DFT results

We ran r2SCAN+rVV10 on the band of the antisymmetric Al-O stretch of OH bonded to Al (one mode per cell) at the reacting site before the step Al-O-H* + HfCl4 → Al-O-HfCl3* + HCl (earlier: AlMe3 monomer binds at O-H and loses Me as CH4, then H2O replaces the grafted group's Me with OH, releasing CH4 (twice)) on α-cristobalite SiO2(101) slab bearing 4.9 single silanols (≡Si-OH) per square nanometer of surface (in-plane cell area of 1.6 nm²) (remark: such values missed their lab check in r2SCAN+rVV10) and found that its vibrational frequency in the harmonic approximation is 868 cm-1 and its harmonic frequency ω of the deuterated analog (D for H) is 848 cm-1.

When the polar Pca2₁ phase of Hf0.5Zr0.5O2 with 3.12 cat.% Sc and H on 1.56% of anion sites (zero stress, one Zr16Hf15ScO63H SQS supercell, coherent switching path through the t-phase) is calculated with r2SCAN+rVV10, the cell volume per cation at the saddle point is 33.49 Å3 and the calculated bandgap (at the transition state) is 4.67 eV.